We ran Stillinger-Weber (force field) on Cd2Hg3ZnTe6 (#156) (P3m1-ordered, unlike-pair fraction 30%) and found that its relative energy vs. the P3m1 ordering with 20% heteroatomic pairs is 0.016 meV/atom.

We ran optB88-vdW on Hf2SSeTe2 (#156) (P3m1-ordered, unlike-pair fraction 10%) (remark: doubtful: it includes the strain energy of another functional's geometry) and found that its relative energy vs. the P3m1 ordering with 20% heteroatomic pairs is 2.842 meV/atom.

When Mg2CdZnO4 (P3m1) (P3m1 order with 30% unlike pairs) is calculated with HSE (remark: doubtful: it includes the strain energy of another functional's geometry), the relative energy vs. the P3m1 ordering with 20% heteroatomic pairs is 3.088 meV/atom.

We ran GGA-PBEsol on Zn4S2SeTe (P3m1) (P3m1 order with 10% unlike pairs) and found that its relative energy vs. the P3m1 ordering with 20% heteroatomic pairs is -1.263 meV/atom.

When Ge2BiAsTe5 (P3m1) (P3m1 order with 40% unlike pairs) is calculated with HSEsol (remark: doubtful: it includes the strain energy of another functional's geometry), the relative energy vs. the P3m1 ordering with 20% heteroatomic pairs is 3.342 meV/atom.

We ran LDA on SnGe5Si2 (#156) (P3m1-ordered, unlike-pair fraction 30%) (remark: doubtful: it includes the strain energy of another functional's geometry) and found that its relative energy vs. the P3m1 ordering with 20% heteroatomic pairs is 0.438 meV/atom.

We ran optB88-vdW on W2SeTe3 (#164) (P-3m1-ordered, unlike-pair fraction 5%) (remark: doubtful: it includes the strain energy of another functional's geometry) and found that its relative energy vs. the P3m1 ordering with 20% heteroatomic pairs is 1.789 meV/atom.

When CdHgZn2S4 (#156) (P3m1-ordered, unlike-pair fraction 10%) is calculated with SevenNet-l3i5 (machine-learned potential), the relative energy vs. the P3m1 ordering with 20% heteroatomic pairs is -1.104 meV/atom.

When SnSSe (#156) (P3m1-ordered, unlike-pair fraction 10%) is calculated with r²SCAN (remark: doubtful: it includes the strain energy of another functional's geometry), the relative energy vs. the P3m1 ordering with 20% heteroatomic pairs is 0.062 meV/atom.

We ran PBE+D3(BJ) on Nb2S3Se (#164) (P-3m1-ordered, unlike-pair fraction 20%) and found that its relative energy vs. the P3m1 ordering with 20% heteroatomic pairs is 0.464 meV/atom.

When InGaAl2Sb4 (#156) (P3m1-ordered, unlike-pair fraction 10%) is calculated with PBEsol0 (remark: doubtful: it includes the strain energy of another functional's geometry), the relative energy vs. the P3m1 ordering with 20% heteroatomic pairs is -1.264 meV/atom.

We ran GFN1-xTB (tight binding) on In2GaAlN4 (#156) (P3m1-ordered, unlike-pair fraction 30%) and found that its relative energy vs. the P3m1 ordering with 20% heteroatomic pairs is -17.78 meV/atom.

We ran GGA-PBEsol on Nb2Se3Te (#187) (P3m1-ordered, unlike-pair fraction 15%) (remark: doubtful: it includes the strain energy of another functional's geometry) and found that its relative energy vs. the P3m1 ordering with 20% heteroatomic pairs is 2.871 meV/atom.

We ran GGA-PBE on InGa2BP4 (#156) (P3m1-ordered, unlike-pair fraction 10%) and found that its relative energy vs. the P3m1 ordering with 20% heteroatomic pairs is -0.972 meV/atom.

We ran GGA-PBE on Cd4SSeTe2 (#156) (P3m1-ordered, unlike-pair fraction 30%) and found that its relative energy vs. the P3m1 ordering with 20% heteroatomic pairs is 1.123 meV/atom.

We ran r²SCAN on MgCdZn2S4 (#156) (P3m1-ordered, unlike-pair fraction 30%) and found that its relative energy vs. the P3m1 ordering with 20% heteroatomic pairs is 2.489 meV/atom.

When Hf2SSe2Te (#156) (P3m1-ordered, unlike-pair fraction 30%) is calculated with GGA-PBE (remark: doubtful: it includes the strain energy of another functional's geometry), the relative energy vs. the P3m1 ordering with 20% heteroatomic pairs is -4.317 meV/atom.

We ran PBE+U on MnZn4S5 (P63mc) (remark: doubtful: it includes the strain energy of another functional's geometry) and found that its relative energy vs. the P3m1 ordering with 20% heteroatomic pairs is -0.092 meV/atom.

When Mg2CdZnTe4 (#156) (P3m1-ordered, unlike-pair fraction 40%) is calculated with r²SCAN (remark: doubtful: it includes the strain energy of another functional's geometry), the relative energy vs. the P3m1 ordering with 20% heteroatomic pairs is 1.916 meV/atom.

We ran revPBE on TaW2Mo2C5 (#187) (P-6m2-ordered, unlike-pair fraction 7%) (remark: doubtful: it includes the strain energy of another functional's geometry) and found that its relative energy vs. the P3m1 ordering with 20% heteroatomic pairs is -0.325 meV/atom.

We ran LAK on Cd2HgZnTe4 (P3m1) (P3m1 order with 40% unlike pairs) (remark: doubtful: it includes the strain energy of another functional's geometry) and found that its relative energy vs. the P3m1 ordering with 20% heteroatomic pairs is 0.953 meV/atom.

We ran GGA-PBEsol on ScGaAl2N4 (#156) (P3m1-ordered, unlike-pair fraction 40%) and found that its relative energy vs. the P3m1 ordering with 20% heteroatomic pairs is 2.084 meV/atom.

When Ge2BiGaTe5 (#156) (P3m1-ordered, unlike-pair fraction 10%) is calculated with MACE-MPA-0 (machine-learned potential) (remark: doubtful: it includes the strain energy of another functional's geometry), the relative energy vs. the P3m1 ordering with 20% heteroatomic pairs is 11.56 meV/atom.